Simulation summary

Task: estimate the r2SCAN with a full core hole result for an O atom (neighbours Ga at 1.80 Å (which has 4 O), Zn at 1.91 Å (4 O), Zn at 1.91 Å (4 O); 3.32 Å from the defect) at an O vacancy (charge +2; the missing O was bonded to 1 Ga and 2 Zn; nearest metals Zn at 2.5 Å, Zn at 2.5 Å, Ga at 2.8 Å, Ga at 3.1 Å and Ga at 3.4 Å) in gallium zinc oxide (amorphous, 1 Ga per 1 Zn) (1 eV broadening, energy scale calibrated to ZnO's measured peak) (remark: not checked against measurements; a learned potential made the glass; includes a lasting rearrangement of the glass).
Answer: oxygen K-edge photoabsorption cross section at peak 1 of 3 1.18 Mb, maximum cross-section σ_max of O K-edge absorption peak 2 of 3 0.84 Mb and O K-edge XANES intensity at the top of peak 3 of 3 (as a cross section) 0.40 Mb

Q: What does LAK with a full core hole on r2SCAN geometries give for an O atom (of a hydroxyl; neighbours Ga at 1.96 Å (which has 5 O), Ga at 2.28 Å (5 O), In at 2.28 Å (6 O); H at 0.990 Å; 0.99 Å from the defect) at interstitial H (charge +1; as a hydroxyl; nearest metals Ga at 2.4 Å, In at 2.6 Å, Ga at 2.7 Å, In at 2.7 Å and Ga at 2.8 Å) in indium gallium oxide (amorphous, 2 In per 1 Ga) (1 eV broadening, energy scale calibrated to ZnO's measured peak) (remark: not checked against measurements; a learned potential made the glass)?
A: The oxygen K-edge photoabsorption cross section at peak 1 of 2 is 1.22 Mb and the maximum cross-section σ_max of O K-edge absorption peak 2 of 2 is 1.38 Mb.

Task: estimate the LAK with a full core hole on r2SCAN geometries result for an O atom (neighbours Ga at 1.84 Å (which has 5 O), Ga at 1.87 Å (4 O), Zn at 2.33 Å (6 O)) in In-Ga-Zn oxide (amorphous, 1:2:1 metal atomic ratio) (defect-free, quenched sample 7, 1 eV broadening, energy scale calibrated to ZnO's measured peak) (remark: not checked against measurements; a learned potential made the glass).
Answer: oxygen K-edge photoabsorption cross section at peak 1 of 2 1.13 Mb and maximum cross-section σ_max of O K-edge absorption peak 2 of 2 0.94 Mb

Task: estimate the r2SCAN with a full core hole result for an O atom (neighbours Zn at 1.97 Å (which has 4 O), Zn at 2.03 Å (4 O), In at 2.11 Å (5 O), In at 2.31 Å (6 O); 2.23 Å from the defect) at an O vacancy (charge +2; the missing O was bonded to 2 In and 2 Zn; nearest metals Zn at 1.7 Å, In at 2.2 Å, In at 2.3 Å, Zn at 2.9 Å and Zn at 3.2 Å) in indium zinc oxide (amorphous, 1 In per 2 Zn) (1 eV broadening, energy scale calibrated to ZnO's measured peak) (remark: not checked against measurements; a learned potential made the glass).
Answer: oxygen K-edge photoabsorption cross section at peak 1 of 4 1.21 Mb, maximum cross-section σ_max of O K-edge absorption peak 2 of 4 0.62 Mb, O K-edge XANES intensity at the top of peak 3 of 4 (as a cross section) 0.44 Mb and O K-edge XAS intensity at the top of peak 4 of 4 (as a cross section) 0.38 Mb

Task: estimate the r2SCAN with a full core hole result for an O atom (neighbours Zn at 1.97 Å (which has 4 O), Zn at 1.97 Å (4 O), Zn at 1.98 Å (4 O), Zn at 2.25 Å (4 O); 2.31 Å from the defect) at an O vacancy (charge 0; the missing O was bonded to 4 Zn; nearest metals Zn at 1.7 Å, Zn at 1.8 Å, Zn at 2.0 Å, Zn at 3.1 Å and Zn at 3.3 Å) in gallium zinc oxide (amorphous, 1 Ga per 2 Zn) (1 eV broadening, energy scale calibrated to ZnO's measured peak) (remark: not checked against measurements; a learned potential made the glass).
Answer: oxygen K-edge photoabsorption cross section at peak 1 of 2 1.02 Mb and maximum cross-section σ_max of O K-edge absorption peak 2 of 2 0.60 Mb

Q: What does r2SCAN with a full core hole give for an O atom (of a hydroxyl; neighbours Ga at 1.93 Å (which has 4 O), Zn at 2.13 Å (4 O), Zn at 2.19 Å (4 O); H at 0.993 Å; 0.99 Å from the defect) at interstitial H (charge +1; as a hydroxyl; nearest metals Zn at 2.4 Å, Ga at 2.5 Å, Zn at 2.6 Å, Ga at 2.6 Å and Zn at 2.8 Å) in gallium zinc oxide (amorphous, 1 Ga per 5 Zn) (1 eV broadening, energy scale calibrated to ZnO's measured peak) (remark: not checked against measurements; a learned potential made the glass)?
A: The oxygen K-edge photoabsorption cross section at peak 1 of 2 is 1.66 Mb and the maximum cross-section σ_max of O K-edge absorption peak 2 of 2 is 0.36 Mb.

Q: What does r2SCAN with a full core hole give for an O atom (neighbours Zn at 1.95 Å (which has 5 O), Zn at 1.97 Å (4 O), Zn at 2.09 Å (4 O), In at 2.12 Å (5 O)) in In-Ga-Zn oxide (amorphous, 1:4:1 metal atomic ratio) (defect-free, quenched sample 4, 1 eV broadening, energy scale calibrated to ZnO's measured peak) (remark: not checked against measurements; a learned potential made the glass)?
A: The oxygen K-edge photoabsorption cross section at peak 1 of 4 is 1.00 Mb, the maximum cross-section σ_max of O K-edge absorption peak 2 of 4 is 0.89 Mb, the O K-edge XANES intensity at the top of peak 3 of 4 (as a cross section) is 0.53 Mb and the O K-edge XAS intensity at the top of peak 4 of 4 (as a cross section) is 0.52 Mb.

Q: What does r2SCAN with half a core hole give for an O atom (neighbours Zn at 1.83 Å (which has 3 O), Zn at 1.96 Å (4 O), Zn at 2.02 Å (4 O), In at 2.40 Å (6 O); 2.82 Å from the defect) at an O vacancy (charge +2; the missing O was bonded to 1 Ga and 3 Zn; nearest metals Zn at 2.2 Å, Ga at 2.2 Å, Zn at 2.2 Å, Zn at 2.6 Å and Ga at 3.2 Å) in In-Ga-Zn oxide (amorphous, 2:1:3 metal atomic ratio) (1 eV broadening, energy scale calibrated to ZnO's measured peak) (remark: not checked against measurements; a learned potential made the glass; includes a lasting rearrangement of the glass)?
A: The oxygen K-edge photoabsorption cross section at peak 1 of 4 is 1.00 Mb, the maximum cross-section σ_max of O K-edge absorption peak 2 of 4 is 1.03 Mb, the O K-edge XANES intensity at the top of peak 3 of 4 (as a cross section) is 0.67 Mb and the O K-edge XAS intensity at the top of peak 4 of 4 (as a cross section) is 0.52 Mb.

Q: What does r2SCAN with a full core hole give for an O atom (neighbours Ga at 1.89 Å (which has 4 O), Zn at 2.02 Å (4 O), In at 2.27 Å (6 O), In at 2.35 Å (6 O)) in In-Ga-Zn oxide (amorphous, 2:1:1 metal atomic ratio) (defect-free, quenched sample 6, 1 eV broadening, energy scale calibrated to ZnO's measured peak) (remark: not checked against measurements; a learned potential made the glass)?
A: The oxygen K-edge photoabsorption cross section at peak 1 of 2 is 0.96 Mb and the maximum cross-section σ_max of O K-edge absorption peak 2 of 2 is 0.90 Mb.

Q: What does r2SCAN with a full core hole give for an O atom (neighbours Ga at 1.88 Å (which has 4 O), Ga at 1.90 Å (4 O), Zn at 2.04 Å (4 O), In at 2.29 Å (5 O)) in In-Ga-Zn oxide (amorphous, 2:1:2 metal atomic ratio) (defect-free, quenched sample 5, 1 eV broadening, energy scale calibrated to ZnO's measured peak) (remark: not checked against measurements; a learned potential made the glass)?
A: The oxygen K-edge photoabsorption cross section at peak 1 of 2 is 1.13 Mb and the maximum cross-section σ_max of O K-edge absorption peak 2 of 2 is 1.04 Mb.

Q: What does r2SCAN with half a core hole give for an O atom (neighbours Ga at 1.83 Å (which has 4 O), In at 2.06 Å (5 O), In at 2.15 Å (5 O)) in indium gallium oxide (amorphous, 1 In per 2 Ga) (defect-free, quenched sample 5, 1 eV broadening, energy scale calibrated to ZnO's measured peak) (remark: not checked against measurements; a learned potential made the glass)?
A: The oxygen K-edge photoabsorption cross section at peak 1 of 5 is 1.08 Mb, the maximum cross-section σ_max of O K-edge absorption peak 2 of 5 is 1.05 Mb, the O K-edge XANES intensity at the top of peak 3 of 5 (as a cross section) is 0.80 Mb, the O K-edge XAS intensity at the top of peak 4 of 5 (as a cross section) is 0.47 Mb and the O K-edge XAS intensity at the top of peak 5 of 5 (as a cross section) is 0.50 Mb.

Task: estimate the r2SCAN with half a core hole result for an O atom (of a hydroxyl; neighbours In at 2.18 Å (which has 5 O), In at 2.30 Å (5 O), In at 2.35 Å (6 O); H at 0.977 Å; 0.98 Å from the defect) at interstitial H (charge +1; as a hydroxyl; nearest metals In at 2.6 Å, In at 2.6 Å, In at 2.7 Å, Ga at 2.8 Å and Ga at 2.8 Å) in low-density non-crystalline InGaZnO4 (mass density 5.53 g/cm³) (1 eV broadening, energy scale calibrated to ZnO's measured peak) (remark: not checked against measurements; a learned potential made the glass; includes a lasting rearrangement of the glass).
Answer: oxygen K-edge photoabsorption cross section at peak 1 of 3 0.92 Mb, maximum cross-section σ_max of O K-edge absorption peak 2 of 3 1.59 Mb and O K-edge XANES intensity at the top of peak 3 of 3 (as a cross section) 0.46 Mb

Task: estimate the LAK with a full core hole on r2SCAN geometries result for the mean spectrum of 8 random O atoms in In-Ga-Zn oxide (amorphous, 2:2:1 metal atomic ratio) (defect-free, quenched sample 7, 1 eV broadening, energy scale calibrated to ZnO's measured peak) (remark: not checked against measurements; a learned potential made the glass).
Answer: oxygen K-edge photoabsorption cross section at peak 1 of 2 1.01 Mb and maximum cross-section σ_max of O K-edge absorption peak 2 of 2 0.77 Mb

Task: estimate the r2SCAN with a full core hole result for an O atom (neighbours Zn at 1.92 Å (which has 4 O), Ga at 1.95 Å (4 O), In at 2.19 Å (5 O), In at 2.46 Å (6 O); 2.85 Å from the defect) at an O vacancy (charge 0; the missing O was bonded to 1 In and 2 Ga; nearest metals Ga at 1.6 Å, In at 1.7 Å, Ga at 2.2 Å, Zn at 2.9 Å and In at 3.1 Å) in In-Ga-Zn oxide (amorphous, 2:3:1 metal atomic ratio) (1 eV broadening, energy scale calibrated to ZnO's measured peak) (remark: not checked against measurements; a learned potential made the glass).
Answer: oxygen K-edge photoabsorption cross section at peak 1 of 3 1.27 Mb, maximum cross-section σ_max of O K-edge absorption peak 2 of 3 0.89 Mb and O K-edge XANES intensity at the top of peak 3 of 3 (as a cross section) 0.67 Mb

Q: What does r2SCAN with half a core hole give for an O atom (neighbours Zn at 1.98 Å (which has 4 O), Zn at 2.04 Å (4 O), In at 2.20 Å (6 O), In at 2.24 Å (5 O)) in amorphous In-Zn oxide (In:Zn = 1:3) (defect-free, quenched sample 6, 1 eV broadening, energy scale calibrated to ZnO's measured peak) (remark: not checked against measurements; a learned potential made the glass)?
A: The oxygen K-edge photoabsorption cross section at peak 1 of 2 is 0.99 Mb and the maximum cross-section σ_max of O K-edge absorption peak 2 of 2 is 0.96 Mb.

Q: What does r2SCAN with a full core hole give for an O atom (of a hydroxyl; neighbours In at 2.09 Å (which has 5 O), In at 2.16 Å (6 O); H at 0.986 Å; 0.99 Å from the defect) at interstitial H (charge +1; as a hydroxyl; nearest metals Ga at 2.4 Å, In at 2.5 Å, In at 2.5 Å, Zn at 2.7 Å and Ga at 2.9 Å) in In-Ga-Zn oxide (amorphous, 1:3:2 metal atomic ratio) (1 eV broadening, energy scale calibrated to ZnO's measured peak) (remark: not checked against measurements; a learned potential made the glass)?
A: The oxygen K-edge photoabsorption cross section at peak 1 of 4 is 0.64 Mb, the maximum cross-section σ_max of O K-edge absorption peak 2 of 4 is 1.23 Mb, the O K-edge XANES intensity at the top of peak 3 of 4 (as a cross section) is 1.04 Mb and the O K-edge XAS intensity at the top of peak 4 of 4 (as a cross section) is 0.44 Mb.

Q: What does r2SCAN with half a core hole give for an O atom (neighbours Zn at 1.89 Å (which has 4 O), Zn at 1.90 Å (4 O), Zn at 2.05 Å (4 O), Zn at 2.05 Å (4 O)) in In-Ga-Zn oxide (amorphous, 1:3:6 metal atomic ratio) (defect-free, quenched sample 7, 1 eV broadening, energy scale calibrated to ZnO's measured peak) (remark: not checked against measurements; a learned potential made the glass)?
A: The oxygen K-edge photoabsorption cross section at peak 1 of 5 is 1.22 Mb, the maximum cross-section σ_max of O K-edge absorption peak 2 of 5 is 1.06 Mb, the O K-edge XANES intensity at the top of peak 3 of 5 (as a cross section) is 0.62 Mb, the O K-edge XAS intensity at the top of peak 4 of 5 (as a cross section) is 0.69 Mb and the O K-edge XAS intensity at the top of peak 5 of 5 (as a cross section) is 0.69 Mb.

Task: estimate the r2SCAN with half a core hole result for an O atom (neighbours Ga at 1.91 Å (which has 5 O), Ga at 1.93 Å (5 O), Ga at 1.94 Å (5 O)) in indium gallium oxide (amorphous, 1 In per 5 Ga) (defect-free, quenched sample 8, 1 eV broadening, energy scale calibrated to ZnO's measured peak) (remark: not checked against measurements; a learned potential made the glass).
Answer: oxygen K-edge photoabsorption cross section at peak 1 of 5 0.94 Mb, maximum cross-section σ_max of O K-edge absorption peak 2 of 5 0.80 Mb, O K-edge XANES intensity at the top of peak 3 of 5 (as a cross section) 1.20 Mb, O K-edge XAS intensity at the top of peak 4 of 5 (as a cross section) 0.56 Mb and O K-edge XAS intensity at the top of peak 5 of 5 (as a cross section) 0.56 Mb

Q: What does r2SCAN with half a core hole give for an O atom (neighbours Zn at 1.95 Å (which has 4 O), Zn at 1.99 Å (4 O), In at 2.07 Å (5 O), In at 2.20 Å (6 O)) in In-Ga-Zn oxide (amorphous, 4:1:1 metal atomic ratio) (defect-free, quenched sample 6, 1 eV broadening, energy scale calibrated to ZnO's measured peak) (remark: not checked against measurements; a learned potential made the glass)?
A: The oxygen K-edge photoabsorption cross section at peak 1 of 2 is 1.47 Mb and the maximum cross-section σ_max of O K-edge absorption peak 2 of 2 is 0.89 Mb.

Q: What does r2SCAN with half a core hole give for an O atom (neighbours Zn at 1.95 Å (which has 4 O), Zn at 1.96 Å (4 O), Zn at 1.98 Å (4 O), Zn at 2.04 Å (4 O)) in amorphous In-Zn oxide (In:Zn = 1:5) (defect-free, quenched sample 1, 1 eV broadening, energy scale calibrated to ZnO's measured peak) (remark: not checked against measurements; a learned potential made the glass)?
A: The oxygen K-edge photoabsorption cross section at peak 1 of 2 is 1.30 Mb and the maximum cross-section σ_max of O K-edge absorption peak 2 of 2 is 0.49 Mb.

Q: What does r2SCAN with half a core hole give for an O atom (neighbours In at 2.08 Å (which has 6 O), In at 2.11 Å (6 O), In at 2.16 Å (5 O)) in indium zinc oxide (amorphous, 1 In per 1 Zn) (defect-free, quenched sample 7, 1 eV broadening, energy scale calibrated to ZnO's measured peak) (remark: not checked against measurements; a learned potential made the glass)?
A: The oxygen K-edge photoabsorption cross section at peak 1 of 5 is 1.01 Mb, the maximum cross-section σ_max of O K-edge absorption peak 2 of 5 is 0.84 Mb, the O K-edge XANES intensity at the top of peak 3 of 5 (as a cross section) is 0.69 Mb, the O K-edge XAS intensity at the top of peak 4 of 5 (as a cross section) is 0.86 Mb and the O K-edge XAS intensity at the top of peak 5 of 5 (as a cross section) is 0.39 Mb.

Q: What does LAK with a full core hole on r2SCAN geometries give for an O atom (neighbours Ga at 1.88 Å (which has 4 O), Zn at 2.06 Å (4 O), In at 2.15 Å (6 O), In at 2.44 Å (6 O)) in amorphous In-Ga-Zn oxide (In:Ga:Zn = 1:1:2) (defect-free, quenched sample 5, 1 eV broadening, energy scale calibrated to ZnO's measured peak) (remark: not checked against measurements; a learned potential made the glass)?
A: The oxygen K-edge photoabsorption cross section at peak 1 of 2 is 1.24 Mb and the maximum cross-section σ_max of O K-edge absorption peak 2 of 2 is 0.85 Mb.

Task: estimate the LAK with a full core hole on r2SCAN geometries result for an O atom (neighbours Ga at 1.82 Å (which has 4 O), Ga at 1.84 Å (4 O), Ga at 1.98 Å (5 O)) in gallium zinc oxide (amorphous, 5 Ga per 1 Zn) (defect-free, quenched sample 1, 1 eV broadening, energy scale calibrated to ZnO's measured peak) (remark: not checked against measurements; a learned potential made the glass).
Answer: oxygen K-edge photoabsorption cross section at peak 1 of 4 0.97 Mb, maximum cross-section σ_max of O K-edge absorption peak 2 of 4 0.91 Mb, O K-edge XANES intensity at the top of peak 3 of 4 (as a cross section) 0.93 Mb and O K-edge XAS intensity at the top of peak 4 of 4 (as a cross section) 0.75 Mb

Q: What does LAK with a full core hole on r2SCAN geometries give for an O atom (neighbours Ga at 1.84 Å (which has 4 O), Ga at 1.87 Å (4 O), Ga at 1.88 Å (4 O)) in amorphous Ga-Zn oxide (Ga:Zn = 2:1) (defect-free, quenched sample 1, 1 eV broadening, energy scale calibrated to ZnO's measured peak) (remark: not checked against measurements; a learned potential made the glass)?
A: The oxygen K-edge photoabsorption cross section at peak 1 of 3 is 1.34 Mb, the maximum cross-section σ_max of O K-edge absorption peak 2 of 3 is 1.09 Mb and the O K-edge XANES intensity at the top of peak 3 of 3 (as a cross section) is 0.45 Mb.

Q: What does r2SCAN with half a core hole give for an O atom (neighbours Zn at 1.90 Å (which has 4 O), In at 2.13 Å (6 O), In at 2.17 Å (6 O), In at 2.40 Å (6 O)) in In-Ga-Zn oxide (amorphous, 5:1:6 metal atomic ratio) (defect-free, quenched sample 7, 1 eV broadening, energy scale calibrated to ZnO's measured peak) (remark: not checked against measurements; a learned potential made the glass)?
A: The oxygen K-edge photoabsorption cross section at peak 1 of 3 is 1.02 Mb, the maximum cross-section σ_max of O K-edge absorption peak 2 of 3 is 1.07 Mb and the O K-edge XANES intensity at the top of peak 3 of 3 (as a cross section) is 0.38 Mb.

Q: What does LAK with a full core hole on r2SCAN geometries give for the mean spectrum of 8 random O atoms in amorphous In-Ga oxide (In:Ga = 1:1) (defect-free, quenched sample 8, 1 eV broadening, energy scale calibrated to ZnO's measured peak) (remark: not checked against measurements; a learned potential made the glass)?
A: The oxygen K-edge photoabsorption cross section at peak 1 of 2 is 1.07 Mb and the maximum cross-section σ_max of O K-edge absorption peak 2 of 2 is 0.79 Mb.